DFT results

Sr2CoMnO6 (space group I4/mmm) by r2SCAN+U → m(Co) 2.74 Bohr magnetons, m(Mn) 2.75 Bohr magnetons